Calculated properties

the N-terminated rock-salt TaN(111) / CsCl-type NiAl(110) junction (bottom layer named first, 11:8 surface-cell coincidence, residual strain ≤ 1.8%, close-packed rows at 8° to those of the preceding crystal) was studied in r²SCAN (remark: this method missed its lab check; an idealized interface; a layer is distorted or partly rebuilt; counted to the lower form of the bare face), where its work of adhesion (between the lower TaN and the upper NiAl) equals 1.29 J/m².
Cl abstraction from adsorbed AlCpCl2, giving adsorbed AlCpCl and adsorbed Cl, on Al/Co-terminated CoAl(110) was studied in RPBE//rev-vdW-DF2 (remark: an adsorbate's ring lies on the surface, and has nearly left its metal), where its activation barrier from the adsorbed reactant equals 0.11 eV.
Within HSE06, O_i point defect near the interface of a-HfO<sub>2</sub> on a-In<sub>2</sub>O<sub>3</sub> (2.3 Å deep in amorphous In<sub>2</sub>O<sub>3</sub> measured from interface 2, +2 state with 1 In and 1 O neighbours, -2 state with 3 In neighbours, E<sub>F</sub> = E<sub>VBM</sub> of a-In<sub>2</sub>O<sub>3</sub>, relative to free O<sub>2</sub> molecules) (remark: one site in one model; not checked against measurements) is found to have a formation energy (charge 0) of 1.17 eV.
the IrO<sub>2</sub>/o-Hf<sub>0.5</sub>Zr<sub>0.5</sub>O<sub>2</sub>/IrO<sub>2</sub> stack in short circuit ((001)-oriented Pca2_1 film, O-terminated (100) electrodes) (8 cation planes thick, ordered alloy, rutile IrO2 strained to fit the film, abrupt single-domain model, polarization counted from cubic fluorite, with 1/2 O added and 1/2 H added for each outermost cation at its top interface, polarized away from the top interface) was studied in LDA on r2SCAN+rVV10 geometries (remark: not checked against measurements; the reference film became distorted at an interface), where its shift of the top interface's electron barrier from the stoichiometric interface's equals 0.22 eV.
Within r2SCAN ΔSCF, the Ca-Al pair (Ca<sub>Ga</sub>–Al<sub>Ga</sub>) in GaN (charge -1, atom: Ca with 4 N at 2.22 to 2.24 Å, part of the defect) (remark: such values missed their lab check, which had only other elements) is found to have a core-level Ca 2p binding-energy shift (relative to Ca on Ga's site at charge -1) of 0.04 eV, an initial-state part of the Ca 2p shift (relative to Ca on Ga's site at charge -1) of 0.04 eV and a final-state (screening) part of the Ca 2p shift (relative to Ca on Ga's site at charge -1) of 0.00 eV.
an additional Ar atom in a-WSi<sub>2</sub> (in one cell, at the most stable site, with nearby atoms Si 2.71, Si 2.84, Si 2.91, Si 2.97, Si 3.05, Si 3.07, Si 3.14, Si 3.21, Si 3.21, Si 3.25, Si 3.31, W 3.38, W 3.44, W 3.45, W 3.49, W 3.60, W 3.70, W 3.94 Å away) was studied in r²SCAN (remark: a most stable site has a host atom moved to another place, and a lower one may have been missed; a learned potential made the glass), where its Bader charge of Ar equals -0.15 e, its rough partial volume of Ar equals 27.7 Å³ and its largest displacement of a host atom (one of Si) equals 1.68 Å.
Within HSE06, the vacancy-N pair (V<sub>La</sub>–N<sub>O</sub>) in hexagonal La<sub>2</sub>O<sub>3</sub> (S = 1/2 center of charge -3 and roughly C1 symmetry, on the O site coordinated by 6 La at 2.73 Å on average) is found to have a net spin on all the La atoms of 0.05 electrons, a net spin on all the N atoms of 0.90 electrons and a net spin on all the O atoms of 0.05 electrons.
Within RPBE//rev-vdW-DF2, the reaction SiO* → O* + Si* on Si-terminated Mo3Si(110) precovered with 17.7 Si per nm² (simulation cell of 1.35 nm² in the surface plane) (remark: not checked against measurements; the surface itself rearranges; the search may have missed a lower arrangement of the layer) is found to have a reaction energy (each species adsorbed separately) of -0.23 eV.
The vacancy-Al pair (V<sub>Sc</sub>–Al<sub>Sc</sub>) in C-type Sc<sub>2</sub>O<sub>3</sub> (at the lowest point of the migration energy curve) was studied in HSE06 (remark: a rival form or path lies close; the pair may not be bound; not checked against measurements), where its relaxation volume (charge -3, Fermi level at the valence band top) equals 3.0 Å³ and its relaxation volume (charge -3, Fermi level at the conduction band bottom) equals -0.9 Å³.
Within PBE0-D3(BJ)/SMD//B3LYP-D4 with no outer waters, the aqueous equilibrium [Fe(H2O)6]³⁺ + C4H2O4²⁻ ⇌ [Fe(C4H2O4)(H2O)4]⁺ + 2 H2O (ligand, in any protonation state: maleate) (remark: the same calculation in ωB97M-V/SMD missed its lab check; the method's mean absolute error on like measurements is 10.0 log units) is found to have a log10 of the binding constant at 25 °C of 25.6.
SiH<sub>2</sub>I<sub>2</sub>* dissociation to SiH<sub>2</sub>I* and I* on the Ni/Si-terminated NiSi(111) surface at a preadsorbed CO coverage of 8.6 nm⁻² (simulation cell of 1.16 nm² in the surface plane) was studied in rev-vdW-DF2 (remark: this method missed its lab check on clean surfaces' barriers; the layer rearranges into a higher form than its reference, and a lower one may exist), where its energy of the transition state relative to the gas-phase reactant equals 1.56 eV.
A C atom (in CH3; bonded to 3 H, and to Si of the surface) of reacted SiMe3(NHSiMe3) (split into C5H16NSi2 (on N and Si) and CH3 (on Si)) on bare (0001) β-Si<sub>3</sub>N<sub>4</sub> (surface concentration Γ = 0.67 nm⁻²) was studied in r2SCAN ΔSCF on r2SCAN+rVV10 geometries (remark: not checked against measurements; the surface is metastable, as it has a lower form; other products may be lower), where its core-level C 1s binding-energy shift (relative to C bonded to 3 H and Si in gaseous SiMe3(NHSiMe3)) equals -0.57 eV, its initial-state part of the C 1s shift (relative to C bonded to 3 H and Si in gaseous SiMe3(NHSiMe3)) equals 0.71 eV and its final-state (screening) part of the C 1s shift (relative to C bonded to 3 H and Si in gaseous SiMe3(NHSiMe3)) equals -1.28 eV.
Within rev-vdW-DF2, atomic F on the Si/Ti-terminated C54-TiSi2(131) surface (Miller indices for a < b < c, fluorine at 1.4 atoms/nm², most favourable site) is found to have a height of F above the clean surface's top atoms of 1.95 Å, a distance from F to the nearest Ti of 1.80 Å and a Bader charge of F of -0.65 e.
Within DD-PBE0 on r2SCAN geometries, an extra In atom in amorphous In2O3 (charge +3, mean over cells) (remark: not checked against measurements; a learned potential made the glass; may be too low, as a lower state was found) is found to have a barrier to migrate 10 Å from its lowest site of 2.09 eV.
Within BEEF-vdW on rev-vdW-DF2 geometries, an ordered monolayer of the alkyne C8H6 (R-C≡CH → RCC* + ½ H2, R = phenyl) on clean Ir(111) (4.49 molecules per square nanometre, with 2 in the computational cell) (remark: not checked against measurements; a thicker slab probably binds a little more strongly) is found to have a reaction energy per molecule (from the uncoated surface and the gas, negative if favourable) of -1.37 eV.
near-interface V_Si in a SiO<sub>2</sub>/Si<sub>0.75</sub>Ge<sub>0.25</sub>(110) stack (Si<sub>0.75</sub>Ge<sub>0.25</sub> strained to Si) (distance into Si<sub>0.75</sub>Ge<sub>0.25</sub> from interface 1: 4.7 Å, first coordination shell of 1 Ge and 3 Si) was studied in HSE06 (remark: one site in one model; this method missed its lab check), where its vertical level above valence band of Si0.75Ge0.25 (charge -1 to -2) equals 1.11 eV, its relaxation energy after the vertical transition (charge -1 to -2) equals 0.26 eV, its vertical level above valence band of Si0.75Ge0.25 (charge -2 to -1) equals 0.49 eV, its relaxation energy after the vertical transition (charge -2 to -1) equals 0.36 eV and its mass-weighted displacement ΔQ between the charge states (-1/-2) equals 5.7 amu^½ Å.
A surface Si atom (bonded to 3 Co and 3 Si, and to Ta of the adsorbate; level with the adsorbate-free surface's top heavy atom) beside intact adsorbed TaF5 on pristine CoSi<sub>2</sub>(111) terminated by a complete Si–Co–Si triple layer (surface concentration Γ = 0.91 nm⁻²) was studied in r2SCAN on r2SCAN+rVV10 geometries (remark: partly dissociated, with a bond stretched by over 18%), where its Bader charge of Si (ground state) equals 0.49 e and its Bader charge of Si (with the core hole, counting its charge) equals -0.40 e.
An O atom (bonded to 2 In and 1 Ga; to 3 In and 1 Ga without the defect; 2.53 Å from the defect) at interstitial H (charge -1; as H on metal; nearest metals In at 1.7 Å, In at 2.3 Å, Ga at 3.0 Å, In at 3.1 Å and Ga at 3.1 Å) in amorphous indium-gallium oxide (1:2 In:Ga) was studied in HSE06 on r2SCAN geometries (remark: such values missed their lab check; a learned potential made the glass; usually not the lowest form at this charge), where its quadrupole coupling C_Q of ¹⁷O equals 3.94 MHz.
MoOCl3 adsorbed on Mo(110) precovered with 14.3 Al per nm² (1.12 nm² cell) was studied in optB88-vdW//rev-vdW-DF2 (remark: the same calculation in rev-vdW-DF2 missed its lab check on clean surfaces; it may split as it lands), where its adsorption energy (negative if bound) equals -3.51 eV.
Within DD-PBE0, one F atom replacing one O atom in a-InGaZnO<sub>4</sub> cooled at a rate of 3 K ps⁻¹ (O site with O–Ga bonds of 1.89, 1.89 and 1.92 Å before defect formation, ε<sub>F</sub> at the CBM, μ = ½E(F<sub>2</sub>) and ½E(O<sub>2</sub>)) (remark: a learned potential made the glass; not checked against measurements; one site in one model; includes a lasting rearrangement of the glass) is found to have a formation energy (charge +1) of -0.93 eV.
Within rev-vdW-DF2, an ordered monolayer of the thiol C8H18S (R-SH → RS* + ½ H2, R = octyl) on unmodified TiN (100) surface (3.2 molecules per square nanometre, with 2 in the computational cell) (remark: this kind of calculation missed its lab check; such changes were mostly too negative) is found to have a change in work function on coating of 0.80 eV.
ZrBr<sub>4</sub> on Al-terminated D0₂₃-ZrAl<sub>3</sub>(110) was studied in RPBE//rev-vdW-DF2 (remark: the same calculation in rev-vdW-DF2 missed its lab check on binding energies), where its harmonic free energy of adsorption at 10 Pa (200 °C) equals 0.25 eV, its harmonic free energy of adsorption at 10 Pa (300 °C) equals 0.53 eV and its harmonic free energy of adsorption at 10 Pa (400 °C) equals 0.80 eV.
Within RPBE//r2SCAN+rVV10, the reaction H* + H* → H2(g) (recombinative desorption) at two top atoms that face each other across a trough (In-H and N-H) on otherwise uncovered (10-10) surface of InN (1.61 nm² slab cell) (remark: not checked against measurements) is found to have a reaction energy (to the separated products) of 1.31 eV, a reaction energy (to the adsorbed products, before desorption) of 1.35 eV and a desorption energy of the gaseous product of -0.04 eV.
the surface reaction SiCl<sub>3</sub>_ads → SiCl<sub>2</sub>_ads + Cl_ads on Ti<sub>5</sub>Si<sub>3</sub>(0001), Si/Ti termination was studied in RPBE//rev-vdW-DF2 (remark: not checked against measurements; the program warned about an electronic state), where its reaction energy (each species adsorbed separately) equals -1.27 eV.